Simulation summary

When MgAg2SiTe4 (space group I-42m, No. 121) is calculated with r²SCAN+rVV10, the E_f is -0.29 eV/atom.
We ran r2SCAN on AlSc2SiGe (space group Imm2, No. 44) and found that its E_f is -0.74 eV/atom.
We ran PET-MAD-S 1.6 (machine-learned potential) on CdZnAg2Au4 (space group I4/mmm, No. 139) and found that its E_f is -0.12 eV/atom.
When VSi2C3 (space group P3m1) is calculated with PBEsol, the E_f is -0.02 eV/atom.
We ran MACE-MPA-0 (machine-learned potential) on Pr2LiO3H (space group Immm, No. 71) and found that its E_f is -2.58 eV/atom.
When Ba2Cd2P2O (space group I4/mmm) is calculated with HSE06, the E_f is -0.96 eV/atom.
When ZrRb2Cl4Br2 (space group I4/mmm, No. 139) is calculated with HSE06 (remark: doubtful: it includes the strain energy of another functional's geometry), the E_f is -2.03 eV/atom.
We ran SevenNet-l3i5 (machine-learned potential) on SnAg2NiTe4 (space group I-42m, No. 121) and found that its E_f is -0.12 eV/atom.